First-principles data

Sr2CaO3 (P-3m1)
functional: rigid-ion Morse (force field)
softest optical mode frequency at q = 0 (negative if unstable): 110.4 cm-1